According to DFT (r2SCAN), a Zn atom (neighbours O at 1.92, 1.96 and 2.02 Å; nearest metal Zn at 2.76 Å; 4.76 Å from the defect) with the most spin in its sphere at an O vacancy holding one H (charge 0; as H on metal; the missing O was bonded to 4 Zn; nearest metals Zn at 1.8 Å, Zn at 1.9 Å, Zn at 2.1 Å, Zn at 2.4 Å and Zn at 3.6 Å) in amorphous Ga-Zn mixed oxide with a molar Ga-to-Zn ratio of 1:5 (remark: not checked against measurements; a learned potential made the glass; the isotropic part lacks core polarization; this form is never the stable one in HSE06) has an a_iso(⁶⁷Zn) of 407 MHz, a smallest-magnitude principal value of the ⁶⁷Zn hyperfine tensor of 395 MHz, a principal value of A(⁶⁷Zn) with the second-largest magnitude of 397 MHz and a largest-magnitude principal component of the zinc-67 hyperfine interaction of 430 MHz.

According to DFT (r2SCAN), a Zn atom (neighbours O at 1.88, 1.92 and 1.93 Å; nearest metal Zn at 2.80 Å; 2.32 Å from the defect) at an O vacancy with one H 4.2 Å away (charge 0; as H on metal; the missing O was bonded to 2 In and 1 Ga; the metals nearest to the vacant site are Ga at 1.9 Å, Zn at 1.9 Å, Zn at 2.3 Å, In at 3.1 Å and Ga at 3.8 Å) in amorphous indium gallium zinc oxide with an atomic ratio of In:Ga:Zn = 1:3:2 (remark: not checked against measurements; a learned potential made the glass; the isotropic part lacks core polarization; this form is never the stable one in HSE06) has an a_iso(⁶⁷Zn) of 16.4 MHz, a smallest-magnitude principal value of the ⁶⁷Zn hyperfine tensor of 13.5 MHz, a principal value of A(⁶⁷Zn) with the second-largest magnitude of 15.2 MHz and a largest-magnitude principal component of the zinc-67 hyperfine interaction of 20.5 MHz.

At the HSE06 on r²SCAN geometries level, a Zn atom (neighbours O at 1.95, 1.98 and 2.08 Å; H at 1.76 Å; nearest metal Zn at 2.82 Å; 1.76 Å from the defect) at an O vacancy holding one H (charge 0; as H on metal; the missing O was bonded to 1 Ga and 3 Zn; nearest metals Zn at 1.8 Å, Zn at 2.0 Å, Ga at 2.2 Å, Zn at 2.5 Å and Zn at 3.2 Å) in amorphous indium gallium zinc oxide with an atomic ratio of In:Ga:Zn = 1:3:6 (remark: not checked against measurements; a learned potential made the glass; the isotropic part lacks core polarization; this form is never the stable one in HSE06) shows an a_iso(⁶⁷Zn) of 20.9 MHz, a smallest-magnitude principal value of the ⁶⁷Zn hyperfine tensor of 19.2 MHz, a principal value of A(⁶⁷Zn) with the second-largest magnitude of 19.6 MHz and a largest-magnitude principal component of the zinc-67 hyperfine interaction of 24.1 MHz.

According to LAK on r²SCAN geometries, a Zn atom (neighbours O at 1.87 and 1.88 Å; nearest metal Zn at 2.59 Å; 2.51 Å from the defect) at an O vacancy holding one H (charge 0; as H on metal; the missing O was bonded to 1 Ga and 3 Zn; nearest metals Ga at 2.0 Å, Zn at 2.0 Å, Zn at 2.5 Å, Zn at 2.5 Å and Zn at 2.8 Å) in amorphous Ga-Zn oxide (Ga:Zn = 1:2) (remark: not checked against measurements; a learned potential made the glass; the isotropic part lacks core polarization; this form is never the stable one in HSE06) has an a_iso(⁶⁷Zn) of 307 MHz, a smallest-magnitude principal value of the ⁶⁷Zn hyperfine tensor of 294 MHz, a principal value of A(⁶⁷Zn) with the second-largest magnitude of 300 MHz and a largest-magnitude principal component of the zinc-67 hyperfine interaction of 327 MHz.

According to HSE06 on r²SCAN geometries, a Zn atom (neighbours O at 1.85, 1.95 and 2.01 Å; nearest metal In at 2.99 Å; 2.25 Å from the defect) at an O vacancy with one H 3.1 Å away (charge 0; as H on metal; the missing O was bonded to 1 In, 1 Ga and 1 Zn; the metals nearest to the vacant site are In at 1.7 Å, Zn at 2.2 Å, Zn at 3.2 Å, In at 3.4 Å and Ga at 3.4 Å) in low-density a-InGaZnO₄ (ρ = 4.75 g/cm³) (remark: not checked against measurements; a learned potential made the glass; the isotropic part lacks core polarization; this form is never the stable one in HSE06) has an a_iso(⁶⁷Zn) of 9.4 MHz, a smallest-magnitude principal value of the ⁶⁷Zn hyperfine tensor of 7.7 MHz, a principal value of A(⁶⁷Zn) with the second-largest magnitude of 8.6 MHz and a largest-magnitude principal component of the zinc-67 hyperfine interaction of 11.8 MHz.